Simulation summary

Q: What does rev-vdW-DF2 give for the reaction SiH4* → SiH3* + H* on Ru/Si-terminated CsCl-type RuSi(110) precovered with 14.4 Si per nm² (0.97 nm² cell) (remark: not checked against measurements; the surface itself rearranges)?
A: The reaction energy with each species adsorbed separately is -0.46 eV.